| formula | system | functional | remark | adsorption energy (negative if bound) [eV] |
|---|---|---|---|---|
| MeSO3H adsorbed on dried amorphous SiO2, with strained, exposed Si and 1.4 free OH per nm² | non-dissociative adsorption, θ = 0.69 nm⁻² | rev-vdW-DF2//r2SCAN+rVV10 | the same calculation in r2SCAN+rVV10 missed its lab check; one small patch, and a learned potential made the glass; the surface is metastable, as it has a lower form; at best metastable, as a reacted form is lower in r2SCAN+rVV10 | -1.15 |